Calculated properties

DD-RSH-CAM predicts that Sb on Mg's site in MgAl2O4 spinel in Fd-3m has a Sb–O nearest-neighbour bond length for charge 0 of 2.07 Å, an off-center distance of the Sb dopant, charge state 0 of 0.39 Å, a Sb–O nearest-neighbour bond length for charge -1 of 2.10 Å and an off-center distance of the Sb dopant, charge state -1 of 0.49 Å.